Calculated properties

LaScGa2 [P4/mmm]; DFT (LDA); mean density of states in a window of roughly ±0.2 eV centred on EF: 0.637 states/eV per atom; mean Fermi speed: 3.580 10⁵ m/s